Q: What does GGA-PBEsol give for a silicon-for-nitrogen substitution in Al$_6$C$_3$N$_2$ (R$\bar{3}$m, no. 166) (site fraction 1/6) (remark: doubtful: it includes the strain energy of another functional's geometry)?
A: The substitutional energy is 5.26 eV.

Task: estimate the PET-OMat-S (machine-learned potential) result for Sr substituting for Ba in cubic BaZrO3 (Pm-3m) (1 in 8).
Answer: substitutional energy 0.13 eV

Task: estimate the GGA-PBEsol result for a (1 1 0)-oriented MoCrAl surface (I4mm, no. 107) (6.5 Å thick layer) (remark: doubtful).
Answer: average DOS within approximately ±0.2 eV of the Fermi level 0.812 states/eV per atom

Q: What does PET-OMat-S (machine-learned potential) give for a (1 0 0)-oriented Pb$_5$Se$_3$Te$_2$ surface (C2/m, no. 12) (19.1 Å thick layer)?
A: The surface energy γ is 0.29 J/m².